Calculated properties

When a C atom (in C8H10O2Ru; bonded to O and Ru, and to Pt of the surface; one of 2 alike) of the adsorbed product of the step Ru(dmbd)(CO)3 → Ru(dmbd)(CO)2* + CO* (dmbd = 2,3-dimethylbutadiene) on bare Pt(111) (coverage 0.94 per nm²) is calculated with r²SCAN ΔSCF on r²SCAN+rVV10 geometries (remark: its lab check passed, but had no case like this; the program warned about the relaxation's electronic state; the product may have lower forms), the C 1s core-electron binding energy (CEBE) from E_F on a scale anchored to one measured line is 285.81 eV.

When scandium-doped wurtzite AlN, 50% of cation sites, column-ordered along the c direction (Al24Sc24N48 periodic cell, no epitaxial constraint, relaxed lattice, free of domain walls) is calculated with PBEsol (remark: functionals disagree widely), the e33 is 4.60 C m⁻².

When mode I cleavage on (111) in TiN (Fm-3m) is calculated with r2SCAN (remark: this method missed its lab check; r2SCAN probably overstates the clean faces' magnetism; leaves out plastic flow and lattice trapping), the mode I Griffith fracture toughness is 1.72 MPa m^0.5.

When Ti2InC (P63/mmc) (r2SCAN structure) is calculated with HSE06 + Boltzmann transport with a constant mean free path (remark: not checked against measurements), the transverse Lorentz-force magnetoresistance Δρ/ρ (mean over three axes, B × MFP = 100 T nm) is 0.85 %, the transverse Lorentz-force magnetoresistance Δρ/ρ (mean over three axes, B × MFP = 1000 T nm) is 36 %, the ordinary (orbital) longitudinal magnetoresistance averaged over three axes at a field–mean-free-path product of 100 T nm is 0.10 % and the ordinary (orbital) longitudinal magnetoresistance averaged over three axes at a field–mean-free-path product of 1000 T nm is 1.8 %.

We ran transition-state theory on rev-vdW-DF2//r²SCAN+rVV10 on the reaction [C4H12NSi]* + Hf(NMe2)4 → NMe2* + [C4H12NSi]Hf(NMe2)3* (Hf(NMe2)4 = tetrakis(dimethylamido)hafnium) at a full inhibitor layer of (dimethylamino)trimethylsilane (bound by SiMe3(NMe2) → SiC4H12N* + CH3*; 0.9 per nm²) on adsorbate-free amorphous Al2O3 (1.11 nm² supercell, gas pressure 10 Pa) (remark: not checked against measurements; a higher saddle may lie on the way; an unconfirmed saddle; one patch of a glass that a learned potential made; with estimated vibrations) and found that its Arrhenius activation energy at 250 °C, relative to the adsorbed state is 1.17 eV, its log10[k(250 °C)/s⁻¹] for the adsorbed precursor state reacting is -0.5, its lg(k_rev/s⁻¹), T = 250 °C is 4.6 and its log10(forward TOF / s⁻¹) at 250 °C, without the back reaction is -7.3.

When the reaction Si-N + HF → Si-F + H-N of one molecule with one Si-N bond in hydrogenated amorphous silicon nitride (SiN:H) with 20% H (modelled as Si44N62H26) (at one 1.76 Å bond picked as typical, with the attacked Si bonded to 4 N, and the leaving N to 1 H and 2 Si at angles of 103° and 121° to the bond) is calculated with transition-state theory on r²SCAN+rVV10 (remark: not checked against measurements; the glass is a bond-switching model; the attacked bond doesn't fully break; no tunnelling or back reaction), the common logarithm of the preexponential factor A in s⁻¹ (T = 25 °C, zero-point contribution included) is 12.8, the log10 of the first-order rate constant in s⁻¹ at 400 °C for a molecule adjacent to the bond is 6.7, the log10 of the reaction rate per bond in s⁻¹ at 400 °C, in equilibrium with the gas at 1 bar is 0.2, the common logarithm of the preexponential factor A in s⁻¹ (T = 400 °C, zero-point contribution included) is 12.6, the log10 of the first-order rate constant in s⁻¹ at 900 °C for a molecule adjacent to the bond is 9.2 and the log10 of the reaction rate per bond in s⁻¹ at 900 °C, in equilibrium with the gas at 1 bar is 2.3.

When gaseous HfCl4(C2H4) (name: tetrachloro(ethylene)hafnium) is calculated with r²SCAN-D4//ωB97X-D3(BJ) (remark: not checked against measurements; DFT may falsely share the charge between the ion's pieces), the adiabatic ionisation energy (cation relaxes to weakly associated fragments) is 9.50 eV.

We ran LDA on r²SCAN+rVV10 geometries on a shorted ferroelectric capacitor of (001)-oriented ZrO2 (space group Pca2_1) with NiO2-terminated LaNiO3(001) electrodes (8 cation planes thick, cubic perovskite LaNiO3 strained to fit the film, abrupt single-domain model, polarization counted from cubic fluorite) (remark: the same calculation in HSE06 missed its lab check; the electrode is strained by up to 5.7%; an electrode reconstructed; carriers spilled into the film in r2SCAN+rVV10, so barriers and fields reflect a pinned band edge, not the interface) and found that its Schottky barrier for electrons Φ_Bn (P away from the contact) is 3.77 eV, its Φ_n (P pointing toward the interface) is 3.57 eV, its E_F − E_V at the interface that the polarisation points away from is 0.04 eV and its hole Schottky barrier height with polarization pointing toward the interface is 0.25 eV.

When WCl6* + SiI3* -> WCl5* + SiClI3* on Si-terminated tetragonal WSi2 (112) is calculated with harmonic transition-state theory on RPBE//rev-vdW-DF2 (remark: an adsorbate has partly split; only an estimate, as no saddle converged; further bonds break past the saddle), the log10 of the reverse rate constant in s⁻¹ at 300 °C, per site at unit coverages is 0.2.

When HF-mediated Y–O bond scission in the Y2O3 model cluster YF2(H2O)-OY(OH)2(H2O) in water (extra explicit waters: 3, etchant: 1 M, path: new group binds to the metal first) is calculated with ωB97M-V/SMD//B3LYP-D4 (remark: this method missed its lab check; includes the metal's uptake of water; the metal may hold too few waters; forms with a further bridge, which can be much lower, were left out), the ΔE_el(separated reactants → reactant complex) is -183.8 kJ mol⁻¹, the electronic energy of the first transition state (Y-F bond formation) relative to the separated reactants is -168.2 kJ mol⁻¹, the relative electronic energy of IM1 with the bond uncleaved and a new non-water group on the metal center (separated reactants as zero) is -200.8 kJ mol⁻¹, the E_el(TS2, 2 H transfers) − E_el(separated reactants) is -151.0 kJ mol⁻¹, the ΔE_el of INT2 vs. separated reactants (scissile bond intact, new non-aqua ligand on the metal) is -164.3 kJ mol⁻¹ and the third-step (Y–O bond scission) transition-state electronic energy relative to the reactants at infinite separation is -151.0 kJ mol⁻¹.

We ran r²SCAN ΔSCF on r²SCAN+rVV10 geometries on a C atom (bonded to 2 H, C and Ga, and to Ru of the surface; one of 3 alike) of intact adsorbed GaEt3 on uncovered (0001) face of ruthenium (adsorbate coverage of 0.99 per nm²) (remark: not checked against measurements; at best metastable, as a reacted form is lower) and found that its core-level C 1s binding-energy shift (relative to C bonded to 2 H, C and Ga in gaseous GaEt3, after adding the adsorbate-free surface's work function) is -0.92 eV, its initial-state part of the C 1s shift (relative to C bonded to 2 H, C and Ga in gaseous GaEt3, after adding the adsorbate-free surface's work function) is 1.80 eV and its final-state (screening) part of the C 1s shift (relative to C bonded to 2 H, C and Ga in gaseous GaEt3, after adding the adsorbate-free surface's work function) is -2.72 eV.

We ran PBE0-D3(BJ)//ωB97X-D3(BJ) on electron-impact ion-pair formation from gas-phase RuCl3(OH) yielding RuCl3⁺ and OH⁻ (remark: not checked against measurements) and found that its thermochemical threshold at 0 K is 10.41 eV.